Li3TaO4 (Pmn21), (010) surface, ending in 2 Li over 2 O, from the bulk band edges by HSE06 -> ionization potential 7.55 eV
Zn<sub>2</sub>GeSiP<sub>4</sub>(001) surface (I-4, No. 82), terminated by half a layer of P over ZnGe, from the bulk band edges by HSE06 -> ionization potential 5.94 eV
InAuO<sub>2</sub>(11-20) surface (R-3m, No. 166), terminated by InAuO2 over InAuO2, from the bulk band edges by HSE06 -> ionization potential 5.02 eV
BiAsN(001) surface (Cm, No. 8), terminated by Bi over As, from the bulk band edges by r2SCAN+rVV10 -> ionization potential 3.74 eV
Nb<sub>3</sub>YS<sub>6</sub>(10-10) surface (P6<sub>3</sub>/mcm, No. 193), terminated by NbS<sub>2</sub> over YNbS<sub>2</sub>, from the bulk band edges by HSE06 -> ionization potential 4.43 eV
Ta<sub>2</sub>SrBa<sub>3</sub>O<sub>9</sub>(01-11) surface (P-3m1, No. 164), terminated by BaO over Ba, from the bulk band edges by HSE06 -> ionization potential 4.51 eV
Fe<sub>3</sub>Sr<sub>2</sub>O<sub>3</sub>Se<sub>2</sub>(100) surface (Pbam, No. 55), terminated by Fe over O, from the bulk band edges by r2SCAN -> ionization potential 3.41 eV
MoYO<sub>4</sub>(010) surface (C2/c, No. 15), terminated by 2 O over Y, from the bulk band edges by HSE06 -> ionization potential 5.90 eV
orthorhombic AlDyO<sub>3</sub>(001) surface, terminated by 2 O over O, from the bulk band edges by r2SCAN (remark: 4f levels left out) -> ionization potential 6.90 eV
CrRb<sub>2</sub>O<sub>4</sub>(010) surface (Pnma, No. 62), terminated by O over Rb<sub>2</sub>CrO<sub>2</sub>, from the bulk band edges by HSE06 -> ionization potential 7.38 eV
C<sub>8</sub>H<sub>7</sub>NdO<sub>9</sub>(011) surface (P-1, No. 2), terminated by H over half a layer of H and O, from the bulk band edges by r2SCAN+rVV10 (remark: 4f levels left out) -> ionization potential 6.59 eV
Ga<sub>2</sub>MgTeO<sub>6</sub>(110) surface (C2/c, No. 15), terminated by O over Ga and O, from the bulk band edges by HSE06 -> ionization potential 7.89 eV